Relaxed structures from a DFT study of P on As's site at the Ga core of the 30° Shockley partial in GaAs (F-43m)

They can include metastable forms and reference structures, such as a clean host or a free molecule. Learned potentials proposed many of the starting structures, and made any amorphous part.

The defect in the dipole's cell (As287Ga288P, charge +1, net moment 1 μB), relaxed in r2SCAN:
576
Lattice="21.4436 -19.6645 0.9696 20.3312 19.6645 -0.8532 0 0 16.0337" pbc="T T T"
As 12.495 9.406 -0.358
Ga 28.727 10.214 -0.28
As 17.197 6.134 -0.182
Ga 26.466 6.943 -0.192
As 19.489 9.397 -0.164
As 26.427 9.391 -0.206
Ga 14.828 10.218 -0.236
Ga 21.806 10.209 -0.157
As 14.853 12.682 -0.211
Ga 24.115 13.478 -0.151
As 21.913 2.853 -0.067
Ga 17.262 3.683 -0.115
Ga 24.214 3.675 -0.089
As 24.16 6.125 -0.144
Ga 19.518 6.943 -0.149
As 21.806 12.663 -0.124
Ga 17.186 13.491 -0.138
As 17.247 15.948 -0.056
As 24.137 15.932 -0.078
Ga 19.58 16.781 -0.027
As 12.971 -0.456 0.143
Ga 15.217 0.415 0.056
Ga 22.026 0.402 0.053
Ga 26.856 -2.862 0.249
Ga 12.989 -2.917 0.288
As 29.292 -6.94 0.407
As 31.641 -3.592 0.409
Ga 10.731 -6.304 0.469
Ga 31.62 -6.077 0.501
As 10.759 -3.896 0.476
As 8.396 -7.015 0.599
Ga 6.101 -2.902 0.718
Ga 33.995 -2.803 0.855
As 6.139 -0.428 0.857
Ga 3.902 0.443 0.962
As 41.206 -0.419 1.086
Ga 38.914 0.419 1.144
As 4.22 2.885 1.201
As 34.145 -0.355 1.262
Ga 6.582 3.687 1.266
As 6.636 6.144 1.369
Ga 34.484 3.764 1.503
As 34.509 6.2 1.546
Ga 8.982 6.928 1.558
Ga 11.328 10.251 1.62
As 11.428 2.81 1.683
As 32.184 3.017 1.688
As 13.69 6.131 1.723
Ga 29.937 6.98 1.731
As 29.898 9.422 1.703
As 9.583 -0.621 1.764
Ga 13.744 3.675 1.799
As 27.637 6.139 1.805
Ga 16.018 6.948 1.805
As 16 9.405 1.782
As 22.962 9.391 1.844
Ga 18.326 10.216 1.836
Ga 25.271 10.204 1.807
As 25.263 12.654 1.835
As 18.435 2.858 1.914
As 25.38 2.857 1.918
Ga 20.746 3.673 1.926
Ga 27.671 3.687 1.866
As 20.682 6.125 1.864
Ga 22.993 6.939 1.857
As 18.339 12.673 1.869
Ga 20.659 13.49 1.889
As 30.042 -0.406 1.977
Ga 25.514 0.406 2.026
As 20.708 15.946 1.97
Ga 23.025 16.776 1.954
As 16.282 -0.414 2.116
As 23.218 -0.42 2.057
Ga 11.766 0.396 2.076
Ga 18.58 0.41 2.075
As 18.725 -16.784 2.201
Ga 21.041 -15.954 2.17
As 21.104 -13.5 2.248
As 21.043 -3.684 2.194
Ga 16.411 -2.867 2.218
Ga 23.354 -2.87 2.198
Ga 16.487 -12.662 2.316
Ga 23.426 -12.683 2.26
As 16.5 -10.215 2.333
As 23.449 -10.227 2.29
Ga 18.811 -9.402 2.29
Ga 25.774 -9.415 2.334
As 18.789 -6.951 2.274
As 25.766 -6.957 2.31
Ga 21.101 -6.137 2.259
As 14.118 -3.703 2.307
As 28.05 -3.68 2.293
Ga 30.368 -2.824 2.333
Ga 14.157 -6.156 2.352
Ga 28.091 -6.138 2.383
Ga 9.557 -3.01 2.407
Ga 32.163 0.672 2.375
As 30.449 -10.259 2.486
Ga 11.876 -9.436 2.467
As 11.863 -6.996 2.495
As 32.792 -6.935 2.539
Ga 7.235 -6.202 2.614
As 7.252 -3.758 2.668
Ga 7.493 0.414 2.745
Ga 35.133 -6.148 2.752
As 35.188 -3.687 2.834
Ga 37.545 -2.887 2.928
As 2.826 -0.423 2.968
Ga 0.541 0.424 3.024
As 37.783 -0.433 3.135
Ga 35.506 0.379 3.223
As 7.796 2.827 3.259
As 35.615 2.865 3.451
Ga 10.171 3.586 3.609
As 10.164 6.072 3.595
Ga 33.315 6.978 3.563
Ga 31.08 3.915 3.693
P 31.053 6.259 3.678
Ga 12.493 6.93 3.701
As 12.495 9.406 3.651
Ga 28.739 10.224 3.72
As 14.928 2.855 3.847
As 28.854 2.881 3.849
As 17.191 6.128 3.826
Ga 26.464 6.95 3.806
As 19.489 9.397 3.843
As 26.434 9.4 3.799
Ga 14.826 10.22 3.774
As 14.847 12.684 3.799
As 21.919 2.854 3.94
Ga 17.254 3.674 3.897
Ga 24.219 3.674 3.917
As 24.161 6.126 3.859
Ga 19.512 6.941 3.86
Ga 21.807 10.213 3.85
As 21.816 12.67 3.881
Ga 17.179 13.49 3.877
Ga 24.13 13.489 3.855
As 24.18 15.948 3.926
Ga 28.919 0.398 4
As 17.234 15.946 3.965
Ga 19.563 16.777 3.989
As 19.772 -0.417 4.071
As 26.637 -0.415 4.07
Ga 15.059 0.411 4.089
Ga 22.067 0.405 4.055
As 22.182 -16.781 4.167
Ga 17.578 -15.956 4.224
Ga 24.513 -15.951 4.181
As 17.578 -3.691 4.219
As 24.533 -3.689 4.225
Ga 19.88 -2.869 4.189
As 12.734 -0.435 4.198
As 17.638 -13.499 4.295
As 24.583 -13.496 4.267
Ga 19.95 -12.678 4.261
Ga 26.916 -12.685 4.332
As 19.966 -10.223 4.291
Ga 15.343 -9.418 4.35
Ga 22.283 -9.408 4.29
As 15.325 -6.968 4.34
As 22.267 -6.953 4.273
Ga 17.629 -6.143 4.28
Ga 24.587 -6.143 4.298
Ga 12.942 -2.883 4.3
Ga 26.849 -2.862 4.261
As 13.039 -10.25 4.437
As 26.95 -10.223 4.353
As 29.298 -6.934 4.412
As 31.658 -3.583 4.405
Ga 29.284 -9.409 4.462
Ga 10.672 -6.139 4.486
Ga 31.627 -6.07 4.504
As 10.638 -3.661 4.499
As 8.386 -6.993 4.604
Ga 6.169 -2.902 4.72
Ga 34.037 -2.843 4.844
As 6.412 -0.438 4.815
Ga 4.085 0.418 4.933
Ga 32.252 0.668 4.863
As 41.153 -0.423 5.12
Ga 38.87 0.421 5.187
As 4.248 2.874 5.199
As 34.374 -0.423 5.251
Ga 6.597 3.677 5.259
As 6.646 6.138 5.366
Ga 34.514 3.767 5.475
As 34.521 6.203 5.53
As 32.228 2.997 5.628
Ga 8.987 6.928 5.559
Ga 11.328 10.254 5.627
As 11.386 2.786 5.715
As 13.678 6.114 5.736
Ga 29.937 6.985 5.654
As 29.898 9.425 5.705
Ga 13.724 3.65 5.817
Ga 27.671 3.691 5.831
As 27.638 6.143 5.794
Ga 16.01 6.937 5.814
As 15.997 9.396 5.788
Ga 18.325 10.209 5.844
Ga 25.269 10.2 5.812
As 25.257 12.649 5.848
As 18.439 2.859 5.919
As 25.381 2.858 5.928
Ga 20.749 3.674 5.931
As 20.683 6.126 5.87
Ga 22.994 6.938 5.86
As 22.96 9.389 5.85
As 18.342 12.666 5.875
Ga 20.663 13.488 5.894
Ga 23.033 16.782 5.948
As 30.255 -0.345 5.968
Ga 18.595 0.41 6.045
As 20.716 15.944 5.969
As 16.305 -0.42 6.062
As 23.208 -0.419 6.089
Ga 25.501 0.407 6.065
As 18.717 -16.782 6.211
Ga 21.034 -15.95 6.181
As 21.044 -3.684 6.209
Ga 16.412 -2.871 6.211
Ga 23.355 -2.87 6.21
As 21.101 -13.496 6.257
Ga 16.496 -12.657 6.307
Ga 23.422 -12.674 6.27
As 16.504 -10.211 6.346
As 23.451 -10.218 6.298
Ga 18.813 -9.4 6.3
Ga 25.778 -9.406 6.344
As 18.789 -6.949 6.288
As 25.777 -6.946 6.317
Ga 14.162 -6.16 6.345
Ga 21.101 -6.136 6.271
As 14.121 -3.708 6.284
As 28.077 -3.659 6.294
Ga 30.399 -2.783 6.323
Ga 11.627 0.385 6.272
Ga 11.876 -9.438 6.437
As 11.866 -7 6.435
Ga 28.105 -6.123 6.387
As 30.451 -10.259 6.492
As 32.79 -6.933 6.548
Ga 7.229 -6.214 6.633
Ga 9.524 -3.008 6.624
As 7.226 -3.774 6.714
Ga 35.131 -6.151 6.77
As 35.179 -3.689 6.863
Ga 37.531 -2.878 6.949
As 2.869 -0.415 6.911
Ga 7.349 0.434 6.945
Ga 0.58 0.425 6.986
As 37.717 -0.417 7.189
As 9.516 -0.614 7.254
Ga 35.435 0.46 7.285
As 7.758 2.854 7.287
As 35.607 2.911 7.467
Ga 10.148 3.603 7.631
As 10.155 6.082 7.607
Ga 33.376 7.003 7.561
Ga 31.086 3.738 7.665
As 31.075 6.186 7.664
Ga 12.489 6.932 7.71
As 12.494 9.406 7.657
Ga 28.728 10.213 7.722
As 17.196 6.135 7.834
Ga 26.467 6.942 7.806
As 26.428 9.39 7.806
Ga 14.83 10.213 7.782
As 14.856 12.676 7.805
Ga 29.027 0.456 7.937
As 14.949 2.853 7.854
As 21.914 2.854 7.949
As 28.82 2.893 7.85
Ga 17.261 3.684 7.901
Ga 24.216 3.675 7.922
As 24.16 6.126 7.864
Ga 19.517 6.944 7.867
As 19.489 9.397 7.852
Ga 21.805 10.209 7.858
As 21.805 12.664 7.892
Ga 17.188 13.487 7.881
Ga 24.115 13.479 7.865
As 24.137 15.933 7.939
As 17.252 15.945 7.964
Ga 19.584 16.779 7.993
As 19.728 -0.413 8.085
As 26.727 -0.408 8.06
Ga 15.215 0.415 8.071
Ga 22.029 0.403 8.068
As 22.193 -16.781 8.166
Ga 24.523 -15.953 8.179
Ga 17.588 -15.948 8.237
As 17.563 -3.682 8.229
As 24.547 -3.681 8.232
Ga 19.868 -2.864 8.198
As 12.97 -0.456 8.159
As 17.634 -13.493 8.3
As 24.587 -13.498 8.267
Ga 19.949 -12.676 8.269
Ga 26.922 -12.695 8.334
As 19.97 -10.221 8.299
Ga 22.287 -9.405 8.299
As 22.274 -6.95 8.28
Ga 17.621 -6.135 8.29
Ga 24.595 -6.137 8.305
Ga 12.989 -2.917 8.304
Ga 26.867 -2.86 8.261
As 13.029 -10.214 8.443
As 26.951 -10.23 8.359
Ga 15.339 -9.405 8.358
As 15.314 -6.955 8.351
As 29.294 -6.938 8.421
As 31.64 -3.588 8.416
Ga 29.284 -9.414 8.469
Ga 10.73 -6.304 8.485
Ga 31.622 -6.076 8.515
As 10.758 -3.896 8.492
As 8.396 -7.016 8.607
Ga 6.101 -2.901 8.735
Ga 33.998 -2.84 8.863
As 6.139 -0.427 8.875
Ga 3.901 0.444 8.981
As 41.223 -0.422 9.111
Ga 38.938 0.419 9.167
As 4.22 2.886 9.218
As 34.212 -0.386 9.259
Ga 6.582 3.686 9.283
As 6.636 6.144 9.386
Ga 34.519 3.772 9.509
As 34.532 6.206 9.547
Ga 8.981 6.927 9.575
Ga 11.328 10.247 9.636
As 11.428 2.809 9.7
As 32.21 3.031 9.709
As 13.69 6.131 9.739
Ga 29.907 7.001 9.68
As 29.894 9.437 9.71
As 9.582 -0.621 9.78
Ga 13.744 3.675 9.816
As 27.622 6.142 9.809
Ga 16.018 6.947 9.824
As 16.001 9.404 9.801
Ga 25.271 10.203 9.82
As 25.264 12.654 9.85
As 18.434 2.859 9.929
As 25.378 2.858 9.932
Ga 20.745 3.674 9.94
Ga 27.667 3.691 9.865
As 20.683 6.126 9.879
Ga 22.996 6.939 9.869
As 22.963 9.391 9.858
Ga 18.327 10.214 9.854
As 18.34 12.671 9.888
Ga 20.661 13.488 9.908
As 30.071 -0.412 10.044
Ga 25.52 0.408 10.036
As 20.71 15.944 9.99
Ga 23.027 16.775 9.972
As 16.28 -0.413 10.132
As 23.223 -0.418 10.072
Ga 11.766 0.396 10.092
Ga 18.577 0.411 10.089
As 18.734 -16.783 10.216
Ga 21.048 -15.952 10.187
As 21.046 -3.682 10.21
Ga 16.411 -2.866 10.234
Ga 23.358 -2.869 10.213
Ga 32.217 0.666 10.201
As 21.105 -13.498 10.263
Ga 16.507 -12.658 10.323
Ga 23.427 -12.681 10.276
As 16.505 -10.211 10.349
As 23.451 -10.225 10.306
Ga 18.815 -9.399 10.306
As 25.77 -6.955 10.326
As 18.792 -6.948 10.291
Ga 21.104 -6.135 10.275
As 14.118 -3.702 10.323
As 28.059 -3.677 10.31
Ga 25.776 -9.413 10.351
Ga 14.158 -6.155 10.368
Ga 28.096 -6.138 10.399
Ga 9.557 -3.01 10.423
Ga 30.388 -2.848 10.361
As 30.448 -10.26 10.503
Ga 11.878 -9.436 10.48
As 11.863 -6.995 10.511
As 32.792 -6.939 10.554
Ga 7.237 -6.205 10.627
As 7.252 -3.76 10.683
Ga 35.135 -6.161 10.769
As 35.191 -3.699 10.849
Ga 7.493 0.414 10.762
Ga 37.547 -2.893 10.946
As 2.831 -0.424 10.99
Ga 0.548 0.423 11.048
As 37.787 -0.436 11.153
Ga 35.523 0.404 11.225
As 7.796 2.827 11.276
As 35.631 2.876 11.466
Ga 10.171 3.586 11.626
As 10.164 6.071 11.612
Ga 33.381 6.998 11.574
Ga 31.052 3.86 11.708
As 31.05 6.27 11.697
Ga 12.493 6.929 11.718
As 12.494 9.404 11.668
Ga 28.736 10.225 11.735
As 17.193 6.128 11.844
Ga 26.462 6.954 11.82
As 26.432 9.403 11.815
Ga 14.826 10.219 11.793
As 14.846 12.683 11.82
As 14.928 2.855 11.864
As 28.821 2.879 11.869
Ga 17.254 3.674 11.914
Ga 24.215 3.676 11.93
As 24.16 6.128 11.874
Ga 19.516 6.941 11.877
As 19.491 9.396 11.86
Ga 21.809 10.211 11.867
As 21.818 12.668 11.899
Ga 17.18 13.488 11.894
Ga 24.132 13.487 11.872
As 24.182 15.946 11.944
Ga 28.894 0.414 12.031
As 21.916 2.856 11.954
As 17.233 15.945 11.984
Ga 19.563 16.776 12.007
As 19.768 -0.416 12.084
As 26.627 -0.424 12.086
Ga 15.059 0.411 12.105
Ga 22.061 0.406 12.065
As 22.184 -16.78 12.186
Ga 17.599 -15.951 12.241
Ga 24.514 -15.951 12.199
As 17.579 -3.688 12.235
As 24.533 -3.69 12.242
Ga 19.88 -2.867 12.204
As 12.734 -0.434 12.215
As 17.642 -13.496 12.312
As 24.581 -13.497 12.285
Ga 19.954 -12.677 12.278
Ga 26.915 -12.687 12.349
As 19.967 -10.222 12.308
Ga 22.284 -9.408 12.307
As 22.267 -6.953 12.289
Ga 17.633 -6.139 12.296
Ga 24.588 -6.145 12.315
Ga 12.941 -2.883 12.316
Ga 26.851 -2.871 12.278
As 26.948 -10.225 12.37
Ga 15.351 -9.407 12.366
As 15.329 -6.96 12.356
As 29.294 -6.94 12.431
As 31.652 -3.607 12.433
As 13.05 -10.235 12.452
Ga 29.283 -9.415 12.48
Ga 10.672 -6.14 12.503
Ga 31.626 -6.093 12.525
As 10.638 -3.661 12.516
As 8.386 -6.993 12.619
Ga 6.172 -2.906 12.737
As 6.415 -0.441 12.833
Ga 34.023 -2.872 12.851
Ga 4.09 0.416 12.953
As 41.148 -0.423 13.14
Ga 32.203 0.663 13.068
As 34.343 -0.43 13.219
Ga 38.864 0.423 13.209
As 4.249 2.873 13.217
Ga 6.597 3.676 13.277
As 6.646 6.138 13.383
Ga 34.524 3.765 13.491
As 34.532 6.201 13.558
Ga 8.986 6.927 13.577
Ga 11.328 10.249 13.646
As 11.387 2.786 13.732
As 32.22 3.011 13.655
Ga 29.9 7.011 13.737
As 29.891 9.445 13.731
Ga 13.725 3.65 13.834
As 13.679 6.114 13.753
As 27.615 6.147 13.821
Ga 16.011 6.937 13.831
As 15.998 9.396 13.807
Ga 25.27 10.199 13.832
As 18.44 2.859 13.936
As 25.368 2.858 13.943
Ga 20.749 3.674 13.948
Ga 27.654 3.697 13.862
As 20.686 6.125 13.889
Ga 22.998 6.937 13.881
As 22.962 9.389 13.868
Ga 18.325 10.209 13.861
As 25.258 12.647 13.866
As 18.343 12.666 13.892
Ga 20.663 13.487 13.91
As 30.191 -0.375 14
As 20.717 15.944 13.987
Ga 23.034 16.781 13.965
As 16.305 -0.419 14.079
As 23.192 -0.422 14.098
Ga 18.596 0.41 14.061
Ga 25.477 0.406 14.076
As 18.719 -16.782 14.234
Ga 21.037 -15.951 14.201
As 21.041 -3.686 14.224
Ga 16.412 -2.871 14.228
Ga 23.351 -2.872 14.226
As 21.099 -13.496 14.278
Ga 16.506 -12.66 14.333
Ga 23.421 -12.675 14.288
As 23.449 -10.22 14.315
Ga 18.813 -9.401 14.318
As 18.788 -6.95 14.305
As 25.773 -6.95 14.335
Ga 21.1 -6.138 14.288
As 14.121 -3.707 14.301
As 28.069 -3.666 14.317
Ga 11.628 0.385 14.289
As 16.503 -10.213 14.363
Ga 25.776 -9.409 14.362
Ga 14.162 -6.159 14.362
Ga 28.101 -6.13 14.408
Ga 30.398 -2.819 14.358
As 30.45 -10.261 14.51
Ga 11.878 -9.44 14.457
As 11.866 -7 14.452
As 32.789 -6.938 14.57
Ga 9.524 -3.008 14.641
Ga 7.231 -6.218 14.653
As 7.227 -3.777 14.732
Ga 35.127 -6.145 14.787
As 35.168 -3.679 14.885
As 2.867 -0.416 14.928
Ga 37.522 -2.877 14.963
Ga 0.578 0.424 15.003
Ga 7.351 0.434 14.963
As 37.673 -0.412 15.193
As 9.517 -0.615 15.271
Ga 35.377 0.465 15.329
As 7.759 2.853 15.304
As 35.593 2.914 15.493
Ga 10.149 3.604 15.649
As 10.155 6.083 15.624
Ga 33.371 6.999 15.586
Ga 31.066 3.744 15.715
As 31.067 6.191 15.712
Ga 12.49 6.932 15.727
As 14.95 2.853 15.871
As 28.802 2.892 15.868
Ga 28.973 0.452 15.977
As 19.726 -0.414 16.103
As 26.687 -0.413 16.064
As 22.193 -16.782 16.185
Ga 24.523 -15.954 16.197
As 17.562 -3.683 16.246
As 24.538 -3.686 16.249
Ga 19.867 -2.865 16.215
Ga 17.58 -15.95 16.257
As 17.629 -13.495 16.329
As 24.587 -13.499 16.284
Ga 19.945 -12.678 16.292
As 19.967 -10.223 16.317
Ga 22.284 -9.408 16.317
As 22.27 -6.953 16.298
Ga 17.62 -6.137 16.307
Ga 24.59 -6.141 16.323
Ga 26.922 -12.696 16.351
As 26.95 -10.232 16.376
Ga 15.337 -9.407 16.375
As 15.313 -6.956 16.368
As 13.028 -10.217 16.462
Ga 29.283 -9.415 16.487
